Calculated properties

ordered LaAuZn2In0.5Ga0.5 (C222, orthorhombic) by r2SCAN meta-GGA (remark: doubtful: the cell and its end members may not have kept one structure) -> mixing enthalpy with respect to I-4m2 LaAuZn2In and I-4m2 LaAuZn2Ga 0.565 meV atom⁻¹